Calculated properties

* K₂Mg₃SiP₄ (C222): r2SCAN volume 24.2 Å³ per atom
* Rh₂TiSn (I4/mmm): r2SCAN volume 15.5 Å³ per atom